Task: estimate the DFT (PBE) result for CaClF [Pnma].
Answer: magnetic moment 0.00 Bohr magnetons per atom

Q: What does HSE06 hybrid DFT give for MnBiS2Br [C2/m]?
A: The band gap narrowing due to parallel spin alignment (HSE06) is 0.38 eV and the FM-state bandgap (HSE06) is 2.10 eV.

Q: What does DFT (PBE) give for CrNbVO6 [P312]?
A: The largest atom-resolved magnetic moment is 2.43 μ_B, the magnetization is 0.49 T, the absolute spin polarisation at the Fermi level is 100 % and the energy change from FM to the most stable non-FM ordering is 42 meV per magnetic atom.

Q: What does r2SCAN+rVV10 give for YCsS2 [P63/mmc]?
A: The ρ is 4.15 g/cm³ and the E_coh is 5.00 eV per atom.

Q: What does r2SCAN+U give for Ni4MgO5 [R-3m]?
A: The calculated bandgap energy is 3.65 eV.

Q: What does r2SCAN+U give for U2NaCl6 [P-3]?
A: The ρ is 5.34 g/cm³, the formation energy with respect to competing phases is 115 meV per atom and the DOS at EF is 0.89 per eV per atom.

Q: What does r2SCAN meta-GGA give for Ba2HfS4 [I4/mmm]?
A: The modulus of rigidity is 33 GPa and the Young's modulus E is 84 GPa.

Task: estimate the r2SCAN+rVV10 result for InSc2CsSe4 [R-3m].
Answer: ρ 5.06 g/cm³ and E_coh 4.44 eV per atom

Task: estimate the r2SCAN meta-GGA result for RuBaTeO6 [P312].
Answer: ρ 5.53 g/cm³, formation energy with respect to competing phases -12 meV per atom and E_coh 4.78 eV per atom

Q: What does PBEsol against the same mixture give for ZrCdF6 [Fm-3m] (compare: mixture)?
A: The ΔE vs. competing-phase mixture (PBEsol) is 0.0 meV per atom.

Task: estimate the r2SCAN+U+rVV10 result for Mn4KO8 [C2/m].
Answer: ρ 3.47 g/cm³ and formation energy with respect to competing phases 60 meV per atom

Q: What does r2SCAN meta-GGA give for Ti4Ba3F18 [R3] (remark: the magnetic order is undecided)?
A: The magnetic moment is 0.16 Bohr magnetons per atom.